Compound, Symmetry, Case, Method, Result, measured
FeRu3Al12, No. 38, biaxially strained by -1.5% in the (001) plane, SG4, calculated band gap 0.00 eV, -
Sb3Te4, No. 166, -, r2SCAN+D3(BJ), lattice constant a 4.441 Å; lattice constant c 39.27 Å; density 6.502 g/cm³; mean distance to the nearest neighbour 3.048 Å; shortest distance from Te to its first shell of neighbours 3.008 Å; longest distance from Te to its first shell of neighbours 3.209 Å, -
SrPtSn2Ge, No. 107, -, r2SCAN+rVV10, density of states within about 0.2 eV of the Fermi level 0.251 states/eV per atom, -
Ca2InGaN2, No. 99, -, HSE06, calculated band gap 0.00 eV, -
ZrS5, No. 63, -, MACE-MPA-0+D3(BJ) (machine-learned potential), lowest optical phonon at the zone centre (negative if imaginary) -209.4 cm⁻¹, -
Be3Hg3SeTe5, No. 156, under uniaxial strain of +1% in the [0001] direction, HSE06, calculated band gap 0.31 eV, -
Zr8Ni, No. 139, -, r2SCAN, density 6.797 g/cm³; mean distance to the nearest neighbour 2.942 Å; lattice constant a 10.90 Å; lattice constant c 3.243 Å; mean distance from the Zr site to its 14 nearest neighbours 3.253 Å, -
NbMoRu2Co4, No. 65, -, SevenNet-0 (machine-learned potential), energy of formation -0.05 eV/atom, -
Nb2V3Mo, No. 166, -, HISS, calculated band gap 0.00 eV, -
CuMoFe2Pt4, No. 123, biaxially strained by +1.5% in the (001) plane, HSE06, volume 14.5 Å³/atom, -
TiTa4Fe5, No. 123, -, EAM (force field), volume 13.9 Å³/atom, -
La4In5Se13, No. 55, -, r2SCAN, bulk modulus 60 GPa, -
ZrV2N, No. 65, at p = 5 GPa, r2SCAN, longest distance from Zr to its first shell of neighbours 2.271 Å; change in volume -2.534 %, -
TlSnSbBr6, No. 149, -, HSE12s, volume 39.1 Å³/atom, -
Hf3Ni3Ge2Si, No. 189, biaxially strained by +2.4% in the (10-10) plane, MS-B86bl, density of states within about 0.2 eV of the Fermi level 0.473 states/eV per atom, -
Au9Li, No. 47, -, HISS, density of states within about 0.2 eV of the Fermi level 0.211 states/eV per atom, -
ZnSnS, No. 156, -, r2SCAN, density of states within about 0.2 eV of the Fermi level 0.324 states/eV per atom; mean Fermi velocity 8.433 10⁵ m/s, -
RuCo4, No. 87, -, PET-OMat-S (machine-learned potential), volume 11.4 Å³/atom, -
V5Se2, I4/mmm, +4.5% shear strain between [100] and [001], TASK, density of states within about 0.2 eV of the Fermi level 0.722 states/eV per atom, -
Ba3SrTaNbO9, No. 156, biaxially strained by +3% in the (0001) plane, r2SCAN, volume 16.0 Å³/atom, -
Cu6SbVTe8, No. 115, -, PBEsol, volume 23.9 Å³/atom, -
trimanganese silicide (Mn3Si), No. 223, at p = 4 GPa, HSE06, calculated band gap 0.00 eV, "Mn3Si (Fm-3m) at ambient pressure: band gap = 0 eV (metallic, no gap)"
Mg2PtPd3, No. 65, biaxially strained by +0.75% in the (001) plane, PBEsol, calculated band gap 0.00 eV, -
Ni3Au2Ga2, R-3m, -, PET-OMat-S (machine-learned potential), bulk modulus 120 GPa, -